Simulation summary

Calculations on the gas-phase dissociative electron attachment e⁻ + n-C6H14 → CH3CHCH2CH2CH2CH3⁻ + H (parent molecule: hexane) with ωB97M-V//ωB97X-D3(BJ) (remark: not checked against measurements) yield a thermochemical threshold at 0 K of 4.28 eV.

With harmonic transition-state theory on rev-vdW-DF2, we obtain for the reaction MoH2Cp2* → MoHCp2* + H* on Mo(110) precovered with 11.4 NH per nm² (1.75 nm² of surface per periodic cell) (remark: this method missed its lab check on clean surfaces' barriers; may be too fast, as any rise to the separated fragments isn't counted) a log10(reaction probability per collision from the gas) at 300 °C, site blocking by the layer ignored of -12.8.

Calculations on the abstraction PtCl2(CO)2(g) + CH3(g) → PtCl(CO)2(g) + CH3Cl(g) with PBE0-D3(BJ)//ωB97X-D3(BJ) (remark: the same calculation in ωB97M-V missed its lab check on activation energies; strong spin-orbit coupling is left out) yield an enthalpy of activation at 298 K (doublet pathway, from separated reactants) of 44.0 kJ mol⁻¹.

Calculations on the reaction [C2H3O2]* + MoO2Cl2 → Cl* + [C2H3O2]MoO2Cl* at a full inhibitor layer of acetic acid (bound by AcOH + OH* → C2H3O2* + H2O; 4.1 per nm²), less one molecule per cell, on non-crystalline TiO2 with 4.1 surface OH groups per square nanometer (cell footprint 1.46 nm²) with HSE06-D3(BJ)//r²SCAN+rVV10 (remark: not checked against measurements; from a constrained structure, not a true saddle; one patch of a glass that a learned potential made) yield a ΔETS (vs. separated reactants) of -0.35 eV and an activation energy Ea referenced to the adsorbed state of 0.83 eV.

Calculations on the H-transfer step from adsorbed CH2C(CH2)CHO to the Ru(10-11) surface, CH2C(CH2)CHO* → CH2C(CH2)CO* + H* with harmonic transition-state theory on rev-vdW-DF2 (remark: this method missed its lab check on barriers) yield a log10 kf(200 °C) in s⁻¹ of 8.5, a log10 kf(300 °C) in s⁻¹ of 9.3, a log10 kf(400 °C) in s⁻¹ of 9.8 and a log10 of the reverse reaction rate per site in s⁻¹ at unit coverages and 300 °C of 7.0.

Calculations on the electron-induced loss of a singly charged fluorine cation from gas-phase ZnFI leaving neutral ZnI and 2 free electrons with r²SCAN-D4//ωB97X-D3(BJ) (remark: not checked against measurements) yield a thermochemical threshold at 0 K of 22.58 eV.

Calculations on the gas-phase dissociative ionization e⁻ + ZrCl4(thf) → ZrCl3(thf)⁺ + Cl + 2 e⁻ (thf: tetrahydrofuran) with ωB97M-V//ωB97X-D3(BJ) (remark: not checked against measurements) yield a thermochemical threshold at 0 K of 10.52 eV.

With ωB97M-V/SMD//B3LYP-D4, we obtain for Ge-Sn bond breaking by HF2⁻(aq) in GeSn modeled as a GeH3-SnH3 cluster (adduct-free direct pathway, 1 M etchant, 3 added explicit waters) (remark: this method missed its lab check) a Gibbs energy of activation at 25 °C taken as the largest increase from the reactants or any preceding minimum of 123.9 kJ mol⁻¹, a log10(k_Eyring/s⁻¹) per bond at 25 °C with 1 mol/L etchant of -8.9 and a log10 of the bimolecular Eyring rate constant per bond (L mol⁻¹ s⁻¹, 25 °C, dilute limit) of -8.9.

Calculations on TaBe3 in R-3m (r2SCAN structure) with LAK + Boltzmann transport with a constant mean free path (remark: not checked against measurements) yield an orbital contribution to the transverse MR ratio (3-axis avg., B·λ = 100 T·nm) of 1.7 %, an orbital contribution to the transverse MR ratio (3-axis avg., B·λ = 1000 T·nm) of 54 %, a longitudinal orbital magnetoresistance Δρ/ρ at Bℓ = 100 T nm, averaged over three axes of 0.97 % and a longitudinal orbital magnetoresistance Δρ/ρ at Bℓ = 1000 T nm, averaged over three axes of 26 %.

Calculations on F–H bond cleavage (HF* → F* + H*) on Si-terminated C49-TiSi2(021) in the a < c < b axis setting with rev-vdW-DF2 yield a transition-state F–H bond length for the bond being broken of 1.15 Å, a magnitude of the TS imaginary frequency with the slab atoms held fixed of 641 cm^-1, a Q_ads^TS (Bader, net) of -0.40 e and a ΔZPE‡ (forward) of -0.12 eV.

Calculations on the etch step (*Ge)2(*GeH)Si(OH) + H2O(g) + H2O(g) → (*Ge)2Si(OH)2 + *GeH2 + H2O(g) (H2O breaking the Si-Ge dimer bond, with a second H2O as the proton's relay) on Si0.5Ge0.5(100)-(2×1), with one H on each dimer atom (at the Si that starts bonded to O at 1.66, Ge at 2.39, Ge at 2.39 and Ge at 2.46 Å, whose 2.46 Å bond breaks, 1.22 nm² cell) with r²SCAN+rVV10 (remark: one random arrangement of the alloy) yield a zero-point vibrational energy (ZPVE) correction to the barrier height from the adsorbed state of -0.06 eV, a ΔE_ZPE of the transition state vs. separated reactants of 0.13 eV, a ΔZPE for co-adsorption of both molecules prior to reaction of 0.20 eV and a ΔE_ZPE (separated reactants → separated products) of 0.00 eV.

With PBEsol on r²SCAN geometries, we obtain for Ge_N at the PSF on the (11-20) plane in GaN (gallium nitride) in P63mc (displacement vector 1/2[1-101], charge state -1) (remark: not checked against measurements) a segregation energy at the site closest to the fault plane (negative = bound) of -0.676 eV.

Calculations on Co on Si's site in 4H-SiC in P63mc (on the hexagonal site of Si, net spin 4 μB at charge -1 and 3 μB at charge -2) with DD-r²SCAN (remark: the spin is unsure) yield a (2-/-) defect level above the top of the valence band of 2.03 eV and a (2-/-) defect level below the bottom of the conduction band of 1.48 eV.

Calculations on the gas-phase ligand exchange SiH2I2 + SiH3N(CH3)2 → SiHI2N(CH3)2 + SiH4 with ωB97M-V//ωB97X-D3(BJ) yield an Eckart tunnelling correction κ for the highest-energy TS at 100 °C of 1.1, an Eckart tunnelling correction κ for the highest-energy TS at 200 °C of 1, an Eckart tunnelling correction κ for the highest-energy TS at 300 °C of 1 and an Eckart tunnelling correction κ for the highest-energy TS at 400 °C of 1.

With LAK on r²SCAN geometries, we obtain for an O atom (bonded to 2 Ga and 1 Zn; 3.25 Å from the defect) at an O vacancy (charge 0; the missing O was bonded to 1 Ga and 2 Zn; nearest metals Zn at 1.6 Å, Ga at 1.7 Å, Zn at 1.8 Å, Zn at 2.7 Å and Zn at 3.3 Å) in amorphous InGaZnO4 (remark: such values missed their lab check; a learned potential made the glass) a ¹⁷O quadrupole coupling constant (C_Q) of 4.87 MHz.

Calculations on HF adsorbed on bare TiN(111), ending in Ti (coverage 1.08 per nm², intact) with RPBE (remark: the slab's magnetism is unchecked; at best metastable, as a reacted form is lower in r2SCAN+rVV10) yield a shortest F_ads–Ti_surf bond distance of 2.34 Å.

With collision-limit rate theory on PBE0-D3(BJ)//ωB97X-D3(BJ), we obtain for the gas-phase ligand exchange Hf(N(CH3)2)4 + AlH3 → HfH(N(CH3)2)3 + AlH2(N(CH3)2) (remark: not checked against measurements; no saddle was found, and the real rate may be far lower; the pair may be trapped as a complex) a log10 k∞ at 100 °C (upper limit, k∞ in cm³ molecule⁻¹ s⁻¹) of -9.4, a log10 k∞ at 200 °C (upper limit, k∞ in cm³ molecule⁻¹ s⁻¹) of -9.4, a log10 k∞ at 300 °C (upper limit, k∞ in cm³ molecule⁻¹ s⁻¹) of -9.3 and a log10 k∞ at 400 °C (upper limit, k∞ in cm³ molecule⁻¹ s⁻¹) of -9.3.

With r²SCAN+rVV10, we obtain for SiMe3(NMe2) adsorbed on fluorinated bixbyite In2O3(111), with 3.4 bridging F per nm² (associative (non-dissociative) adsorption at 0.56 nm⁻²) a Bader net charge on the adsorbed molecule or its fragments of 0.13 e and an adsorption-induced vacuum level shift of -0.67 eV.

Calculations on a two-atom system of uncharged Be and Re in free space (zero of energy at infinitely separated atoms, lowest electronic state obtained) with scalar-relativistic LDA (remark: not checked against measurements; lacks spin-orbit coupling, which matters here) yield a pair interaction energy at an interatomic distance of 1.3 Å of 7.607 eV, a pair interaction energy at an interatomic distance of 1.4 Å of 4.250 eV, a pair interaction energy at an interatomic distance of 1.5 Å of 1.927 eV, a pair interaction energy at an interatomic distance of 1.6 Å of 0.368 eV, a pair interaction energy at an interatomic distance of 1.8 Å of -1.138 eV and a pair interaction energy at an interatomic distance of 2 Å of -1.370 eV.

Calculations on the reaction Ir(MeCp)(chd)* + O* → Ir(MeCp)* + cyclo[CH(O)CHCH2CH2CHCH]* on Ir(211) (chd: 1,3-cyclohexadiene) with r²SCAN+rVV10//rev-vdW-DF2 (remark: the same calculation in rev-vdW-DF2 missed its lab check; a much lower path may exist; only an estimate, as no saddle converged) yield an Ea relative to separately adsorbed reactants of 2.95 eV.

With RPBE on r²SCAN+rVV10 geometries, we obtain for Hf single atom + V_S(top) in free-standing 1T-SnS2 monolayer (remark: the same calculation in r2SCAN+rVV10 missed its lab check; a lower state that displaces an atom of the sheet isn't counted) a binding energy at the most stable site, relative to the free atom (positive = bound) of 8.82 eV and an energy relative to an adatom on the pristine sheet at its deepest site of -2.82 eV.

Calculations on the reaction Hf(NMe2)4 → Hf(NMe2)3* + NMe2* (Hf(NMe2)4 = tetrakis(dimethylamido)hafnium) at a full inhibitor layer of butylphosphonic acid (bound by BuPO3H2 → PC4H10O3* + ½ H2; 5.4 per nm²) on bare W(110) surface (1.48 nm² supercell, gas pressure 10 Pa) with transition-state theory on optB88-vdW//r²SCAN+rVV10 (remark: not checked against measurements; a structure isn't fully relaxed; a surface atom is drawn up, over an unknown barrier; from a constrained structure, not a true saddle; its electronic state is in doubt; the final products' energy is unknown; the inhibitors move aside, over an unknown barrier; with estimated vibrations) yield a lg(r_net / s⁻¹) per site, competing pathways excluded, T = 150 °C of -132.8, a lg(r_net / s⁻¹) per site, competing pathways excluded, T = 250 °C of -108.8 and a lg(r_net / s⁻¹) per site, competing pathways excluded, T = 350 °C of -92.4.

With RPBE//rev-vdW-DF2, we obtain for Cu(111) with an adlayer of I atoms (0.9 nm² of surface per periodic cell) an E_f per adsorbate at 1.1 nm⁻² (average, referenced to I2(g)) of -1.23 eV, an E_f per adsorbate at 2.2 nm⁻² (average, referenced to I2(g)) of -1.24 eV, an E_f per adsorbate at 3.3 nm⁻² (average, referenced to I2(g)) of -1.23 eV, an E_f per adsorbate at 4.4 nm⁻² (average, referenced to I2(g)) of -1.22 eV, an E_f per adsorbate at 5.5 nm⁻² (average, referenced to I2(g)) of -1.06 eV and an E_f per adsorbate at 6.7 nm⁻² (average, referenced to I2(g)) of -0.86 eV.

With r2SCAN meta-GGA, we obtain for an indium substitutional on silicon in α-silicon nitride (6c Wyckoff site, 4 N neighbors, mean distance 1.74 Å) a nearest-neighbor In-N distance (charge state +1) of 2.05 Å, an off-center displacement of In (charge state +1) of 1.64 Å, a nearest-neighbor In-N distance (charge state 0) of 1.98 Å, an off-center displacement of In (charge state 0) of 0.21 Å, a nearest-neighbor In-N distance (charge state -1) of 2.00 Å and an off-center displacement of In (charge state -1) of 0.12 Å.